We ran r²SCAN on Co replacing Al at an intrinsic superlattice stacking fault with (111) fault plane in ScAl3 in Pm-3m, no. 221 (one half-crystal displaced by 1/3[-1-12] relative to the other) and found that its nearest-neighbour distance of Co at the site closest to the fault plane is 2.691 Å, its Bader charge of Co far from the fault is -0.96 e, its shortest bond length of Co in the bulk-like region away from the fault is 2.772 Å and its defect relaxation volume away from the fault, in the bulk-like region is -5.0 Å3.